Calculated properties

With r²SCAN on r²SCAN+rVV10 geometries, we obtain for a surface Si atom (bonded to 3 N, and to O of the adsorbate; 0.3 Å below the adsorbate-free surface's top heavy atom) beside the adsorbed product of the step AlMe2(OiPr) → AlMe(OiPr)* + Me* on bare β-Si3N4 (0001) surface (areal coverage of 0.67 per square nanometer) (remark: the surface is metastable, as it has a lower form; the product may have lower forms) a Bader charge of Si (ground state) of 3.07 e and a Bader charge of Si (with the core hole, counting its charge) of 3.04 e.